Computed values

* fluorinated monoclinic HfO2(-111), with 18.3 F per nm², O atom (bonded to H and C; donating an H bond to F) of intact adsorbed acetic acid, coverage 0.76 per nm²: PBEsol ΔSCF on r²SCAN+rVV10 geometries (remark: its lab check passed, but had no case like this; the surface is metastable, as it has a lower form; a bond of the surface opens) E_B(O 1s) (adsorbate-free surface E_vac = 0, calibrated to one experimental line) 540.55 eV, O 1s core-level shift with respect to the substrate line 2.72 eV
* hydroxylated (0001) surface of α-Al2O3 with a bridging OH density of 15.3 nm⁻², O atom (bonded to C; accepting 2 H bonds from O) of intact adsorbed CF3COOH, coverage 0.73 × 10¹⁴ cm⁻²: r²SCAN ΔSCF on r²SCAN+rVV10 geometries (remark: its lab check passed, but had no case like this; partly dissociated, with a bond stretched by over 18%) E_B(O 1s) (adsorbate-free surface E_vac = 0, calibrated to one experimental line) 536.70 eV, O 1s core-level shift with respect to the substrate line 2.46 eV, initial-state term of ΔE_B(O 1s) relative to the substrate line 1.71 eV, relaxation contribution to the O 1s chemical shift with respect to the substrate peak 0.75 eV
* amorphous SiO2 with 4.1 OH per nm², surface O atom (bonded to Si, and to Si of the adsorbate; accepting an H bond from O; 0.4 Å below the adsorbate-free surface's top heavy atom) beside the adsorbed product of the step O-H* + SiPh(OMe)3 → O-SiPh(OMe)2* + MeOH, coverage 0.69 per nm²: PBEsol ΔSCF on r²SCAN+rVV10 geometries (remark: its lab check passed, but had no case like this; one small patch, and a learned potential made the glass; the surface is metastable, as it has a lower form; the product may have lower forms) E_B(O 1s) (adsorbate-free surface E_vac = 0, calibrated to one experimental line) 538.29 eV, O 1s core-level shift with respect to the substrate line 0.13 eV
* adsorbate-free Mo(110), O atom (in C5MoO5; bonded to C; one of 2 alike) of the adsorbed product of the step Mo(CO)6 → Mo(CO)5* + CO*, coverage 0.89 × 10¹⁴ cm⁻²: RPBE ΔSCF on r²SCAN+rVV10 geometries (remark: its lab check passed, but had no case like this; the product may have lower forms) O 1s binding energy (referenced to the Fermi level, calibrated to one measured line) 532.36 eV
* OH-covered 4H-SiC (0001) face (one OH per topmost silicon atom), surface O atom (bonded to Si, and to Hf of the adsorbate; level with the adsorbate-free surface's top heavy atom) beside the adsorbed product of the step O-H* + HfCl4 → O-HfCl3* + HCl, coverage 1.02 × 10¹⁴ cm⁻²: HSE06 ΔSCF on r²SCAN+rVV10 geometries (remark: its lab check passed, but had no case like this; an idealized termination; the product may have lower forms) E_B(O 1s) (adsorbate-free surface E_vac = 0, calibrated to one experimental line) 535.28 eV
* β-Si3N4(10-10) with 4.5 NH2 and 4.5 NH per nm², O atom (bonded to N and Si of the surface; accepting 2 H bonds from N) of reacted atomic O (turned into H2NO (with NH2 from the slab, on Si)), coverage 0.76 per nm²: PBEsol ΔSCF on r²SCAN+rVV10 geometries (remark: its lab check passed, but had no case like this; other products may be lower) E_B(O 1s) (adsorbate-free surface E_vac = 0, calibrated to one experimental line) 536.99 eV
* p(2×2)-O/Ir(111) (0.25 ML, fcc hollow), O atom (bonded to S, and to Ir of the surface; one of 2 alike) of intact adsorbed SO2, coverage 0.98 × 10¹⁴ cm⁻²: r²SCAN ΔSCF on r²SCAN+rVV10 geometries (remark: a bond of the surface opens) O 1s binding energy (referenced to the Fermi level, calibrated to one measured line) 530.42 eV
* non-crystalline InGaZnO4 carrying 6.9 OH per nm² of surface, surface O atom (bonded to H, Zn and Ga; donating an H bond to F; 0.5 Å below the adsorbate-free surface's top heavy atom) beside reacted HF (split into F (on Ga) and H (on O)), coverage 0.86 × 10¹⁴ cm⁻²: HSE06 ΔSCF on r²SCAN+rVV10 geometries (remark: its lab check passed, but had no case like this; one small patch, and a learned potential made the glass; the surface is metastable, as it has a lower form; other products may be lower) E_B(O 1s) (adsorbate-free surface E_vac = 0, calibrated to one experimental line) 536.49 eV, O 1s core-level shift with respect to the substrate line 1.95 eV
* hydroxyl-covered anatase TiO2(001) with a terminal OH density of 4.7 × 10¹⁴ cm⁻², surface O atom (bonded to Ti, and to Ti of the adsorbate; level with the adsorbate-free surface's top heavy atom; one of 2 alike) beside the adsorbed product of the step O-H* + O-TiCl3* → (O)2TiCl2* + HCl (earlier: TiCl4 binds at O-H and loses Cl as HCl), coverage 0.78 × 10¹⁴ cm⁻²: PBEsol ΔSCF on r²SCAN+rVV10 geometries (remark: its lab check passed, but had no case like this; the real surface's full reconstruction is left out; the product may have lower forms) E_B(O 1s) (adsorbate-free surface E_vac = 0, calibrated to one experimental line) 536.10 eV, O 1s core-level shift with respect to the substrate line 0.41 eV
* Ru(0001) surface with a monolayer of hydrogen adsorbed at fcc hollow sites, O atom (bonded to O, and to Ru of the surface; one of 2 alike) of intact adsorbed O3, coverage 0.99 × 10¹⁴ cm⁻²: PBEsol ΔSCF on r²SCAN+rVV10 geometries (remark: at best metastable, as a reacted form is lower; a bond of the surface opens) O 1s binding energy (referenced to the Fermi level, calibrated to one measured line) 530.64 eV
* amorphous HfO2 between TiN(001) electrodes with 5.2 more O per nm², O atom (bonded to 3 Hf at 1.99 to 2.15 Å; 4.1 Å into the amorphous HfO2 from the electrode's outer plane) in a stack: r²SCAN ΔSCF (remark: atoms' shifts narrowly missed their lab check; one small model of the interface; the stack has a lower, rebuilt form; the oxide's binding energies are probably too high) O 1s binding energy relative to the Fermi level, calibrated to one measured line 529.61 eV
* GeO2/Ge(111) interface, mean line of the regular O atoms inside the amorphous GeO2 in a stack: PBEsol ΔSCF on HSE06 geometries (remark: one small model of the interface) B.E. of the O 1s photoelectron line w.r.t. E_v of Ge, after calibration to one measured line 531.78 eV
* H-terminated Si(111) (one H per top-layer Si atom), O atom (in C2H5O2; bonded to C, and to Si of the surface) of reacted acetic acid (turned into C2H5O2 (with H from the slab, on Si)), coverage 0.87 × 10¹⁴ cm⁻²: PBEsol ΔSCF on r²SCAN+rVV10 geometries (remark: other products may be lower) E_B(O 1s) (adsorbate-free surface E_vac = 0, calibrated to one experimental line) 536.46 eV
* gaseous dimanganese decacarbonyl (Mn2(CO)10), O atom (bonded to C; one of 10 alike), in the isolated-molecule limit: r²SCAN ΔSCF on r²SCAN+rVV10 geometries (remark: its lab check passed, but lacked some of these elements) O 1s XPS binding energy on the vacuum scale with single-line experimental calibration 539.87 eV, shift in O 1s core ionisation energy relative to oxygen attached to 2 H in H2O gas -0.03 eV, initial-state O 1s chemical shift referenced to O bonded to 2 H atoms in the free H2O molecule 2.69 eV, screening term in ΔE_B(O 1s) relative to O bound to 2 H in H2O(g) -2.72 eV
* ZnO(0001) (wurtzite, hydroxylated, 5.6 bridging OH/nm²), surface O atom (bonded to 2 Zn, and to Al of the adsorbate; 0.2 Å above the adsorbate-free surface's top heavy atom) beside the adsorbed product of the step O-H* + AlCl3 → O-AlCl2* + HCl, coverage 0.92 × 10¹⁴ cm⁻²: HSE06 ΔSCF on r²SCAN+rVV10 geometries (remark: its lab check passed, but had no case like this; the slab has an unscreened polarization field; the slab's own field lowers the top's lines by roughly 0.2 eV against the substrate's; the product may have lower forms) E_B(O 1s) (adsorbate-free surface E_vac = 0, calibrated to one experimental line) 532.64 eV, O 1s core-level shift with respect to the substrate line -0.48 eV
* gaseous ruthenium tetroxide (RuO4), O atom (bonded to Ru; one of 4 alike), isolated molecule: RPBE ΔSCF on r²SCAN+rVV10 geometries (remark: its lab check passed, but lacked some of these elements) O 1s XPS binding energy on the vacuum scale with single-line experimental calibration 539.15 eV, shift in O 1s core ionisation energy relative to oxygen attached to 2 H in H2O gas -0.75 eV
* amorphous HfO2 between W(110) electrodes, O atom (bonded to 2 Hf at 1.98 to 2.00 Å and 1 W at 2.12 Å; 2.2 Å into the amorphous HfO2 from the electrode's outer plane) in a stack: PBEsol ΔSCF on r²SCAN geometries (remark: atoms' shifts narrowly missed their lab check; one small model of the interface; the stack has a lower, rebuilt form; the oxide's binding energies are probably too high) O 1s binding energy relative to the Fermi level, calibrated to one measured line 531.12 eV
* gaseous acetic acid (AcOH), O atom (bonded to C), in the isolated-molecule limit: r²SCAN ΔSCF on r²SCAN+rVV10 geometries O 1s XPS binding energy on the vacuum scale with single-line experimental calibration 538.19 eV, shift in O 1s core ionisation energy relative to oxygen attached to 2 H in H2O gas -1.71 eV, initial-state O 1s chemical shift referenced to O bonded to 2 H atoms in the free H2O molecule -0.32 eV, screening term in ΔE_B(O 1s) relative to O bound to 2 H in H2O(g) -1.39 eV
* gaseous tricarbonyl(nitrosyl)cobalt (Co(CO)3(NO)), O atom (bonded to C; one of 3 alike), in the isolated-molecule limit: RPBE ΔSCF on r²SCAN+rVV10 geometries O 1s XPS binding energy on the vacuum scale with single-line experimental calibration 539.86 eV, shift in O 1s core ionisation energy relative to oxygen attached to 2 H in H2O gas -0.04 eV